DFT results

Ti<sub>3</sub>CN<sub>2</sub>(100) slab in No. 12, 13.5 Å slab; LDA; density of states N(E) averaged over approximately E<sub>F</sub> ± 0.2 eV 0.357 states/eV per atom
palladium monosilicide(001) slab in No. 129, 10.1 Å slab; PBEsol (remark: doubtful); density of states N(E) averaged over approximately E<sub>F</sub> ± 0.2 eV 0.231 states/eV per atom
2H-tantalum disulfide; SCAN; density of states N(E) averaged over approximately E<sub>F</sub> ± 0.2 eV 0.721 states/eV per atom
tetra-auricupride (CuAu), (110) surface, 16.0 Å slab; r²SCAN; density of states N(E) averaged over approximately E<sub>F</sub> ± 0.2 eV 0.296 states/eV per atom
Ni<sub>3</sub>Fe<sub>4</sub>(110) slab in No. 12, 11.8 Å slab; RPBE; density of states N(E) averaged over approximately E<sub>F</sub> ± 0.2 eV 0.959 states/eV per atom; spin polarization P close to the Fermi level -66.46 %; largest atomic spin magnetic moment 2.827 μB
face-centered cubic palladium(111) slab, 17.9 Å slab; PBE; density of states N(E) averaged over approximately E<sub>F</sub> ± 0.2 eV 2.300 states/eV per atom
L12-ordered PtFe<sub>3</sub>; PBE; density of states N(E) averaged over approximately E<sub>F</sub> ± 0.2 eV 1.145 states/eV per atom; avg. Fermi velocity v<sub>F</sub> 3.175 10⁵ m/s; spin polarization P close to the Fermi level -37.02 %; largest atomic spin magnetic moment 2.582 μB [expt.: ordered moment 2.7 μB (Cu3Au type, for Fe, 4.2 K, atomically ordered)]
FeCoNi in Imm2, (010) surface, 8.7 Å film; LDA; density of states N(E) averaged over approximately E<sub>F</sub> ± 0.2 eV 1.421 states/eV per atom; spin polarization P close to the Fermi level -36.89 %; largest atomic spin magnetic moment 2.611 μB
hafnium ditelluride in No. 164, freestanding sheet, 2L; LDA; density of states N(E) averaged over approximately E<sub>F</sub> ± 0.2 eV 0.283 states/eV per atom
tistarite (titanium(III) oxide); LDA (remark: doubtful); density of states N(E) averaged over approximately E<sub>F</sub> ± 0.2 eV 0.416 states/eV per atom
fcc indium(001) slab, 16.8 Å slab; PBEsol (remark: doubtful); density of states N(E) averaged over approximately E<sub>F</sub> ± 0.2 eV 0.556 states/eV per atom
InAlNSb in P3m1, (11-20) surface, 9.7 Å film; PBE; density of states N(E) averaged over approximately E<sub>F</sub> ± 0.2 eV 0.118 states/eV per atom
CuOsZr<sub>2</sub>(110) slab in No. 123, 9.2 Å slab; PBEsol; density of states N(E) averaged over approximately E<sub>F</sub> ± 0.2 eV 0.782 states/eV per atom
ordered W<sub>0.5</sub>Mo<sub>0.5</sub>S<sub>0.25</sub>Te<sub>1.75</sub> in No. 6, freestanding sheet, 2L; optB88-vdW; density of states N(E) averaged over approximately E<sub>F</sub> ± 0.2 eV 0.303 states/eV per atom
MoFeP in Pnma, (010) surface, 5.5 Å film; optB88-vdW (remark: doubtful); density of states N(E) averaged over approximately E<sub>F</sub> ± 0.2 eV 1.233 states/eV per atom
PdPtSi(100) slab in No. 119, 10.1 Å slab; PBEsol; density of states N(E) averaged over approximately E<sub>F</sub> ± 0.2 eV 0.341 states/eV per atom
PdTa<sub>2</sub>S<sub>6</sub> in No. 12, freestanding sheet, 2L; WC; density of states N(E) averaged over approximately E<sub>F</sub> ± 0.2 eV 0.153 states/eV per atom
MoSi(001) slab in No. 198, 7.3 Å slab; r²SCAN; density of states N(E) averaged over approximately E<sub>F</sub> ± 0.2 eV 0.683 states/eV per atom
TiSi2-type titanium digermanide(100) slab, 3.7 Å slab; PBE; density of states N(E) averaged over approximately E<sub>F</sub> ± 0.2 eV 0.677 states/eV per atom
LaSr, film with its surfaces parallel to the (11-20) planes, thickness ≈ 12 Å; revPBE; density of states N(E) averaged over approximately E<sub>F</sub> ± 0.2 eV 1.897 states/eV per atom
tungsten disilicide, film with its surfaces parallel to the (110) planes, t ≈ 11 Å, outermost W atoms replaced with Ta; PBE; density of states N(E) averaged over approximately E<sub>F</sub> ± 0.2 eV 0.528 states/eV per atom
WNbS<sub>4</sub> in No. 12, freestanding sheet, 1 layer thick; LDA; density of states N(E) averaged over approximately E<sub>F</sub> ± 0.2 eV 0.463 states/eV per atom
TaC, (001) film, about 9 Å thick; SCAN; density of states N(E) averaged over approximately E<sub>F</sub> ± 0.2 eV 0.287 states/eV per atom
GaNiPdAs(100) slab in No. 31, 3.5 Å slab; r²SCAN; density of states N(E) averaged over approximately E<sub>F</sub> ± 0.2 eV 0.422 states/eV per atom
Ni<sub>2</sub>ScSi<sub>2</sub>(100) slab in No. 139, 5.7 Å slab; PBE; density of states N(E) averaged over approximately E<sub>F</sub> ± 0.2 eV 0.735 states/eV per atom
Fe3CoB2 in Fmm2, (110) surface, 3.6 Å film; r²SCAN; density of states N(E) averaged over approximately E<sub>F</sub> ± 0.2 eV 0.595 states/eV per atom; spin polarization P close to the Fermi level -31.48 %; largest atomic spin magnetic moment 2.790 μB
CsCl-type YMg; r²SCAN; density of states N(E) averaged over approximately E<sub>F</sub> ± 0.2 eV 1.137 states/eV per atom; avg. Fermi velocity v<sub>F</sub> 3.547 10⁵ m/s
SnCuO<sub>2</sub> in No. 99; LDA+U; density of states N(E) averaged over approximately E<sub>F</sub> ± 0.2 eV 0.424 states/eV per atom; avg. Fermi velocity v<sub>F</sub> 3.361 10⁵ m/s
CaBAs(010) slab in No. 12, 7.1 Å slab; r²SCAN (remark: doubtful); density of states N(E) averaged over approximately E<sub>F</sub> ± 0.2 eV 0.128 states/eV per atom
titanium monosilicide, film with its surfaces parallel to the (010) planes, t ≈ 8 Å, outermost Ti atoms replaced with Hf; PBE; density of states N(E) averaged over approximately E<sub>F</sub> ± 0.2 eV 0.603 states/eV per atom
Cu<sub>5</sub>Ni, film with its surfaces parallel to the (010) planes, thickness ≈ 11 Å; PBEsol; density of states N(E) averaged over approximately E<sub>F</sub> ± 0.2 eV 0.410 states/eV per atom
CuSr<sub>2</sub>O<sub>2</sub>I<sub>2</sub> in No. 139; PBE+D3(BJ); density of states N(E) averaged over approximately E<sub>F</sub> ± 0.2 eV 0.145 states/eV per atom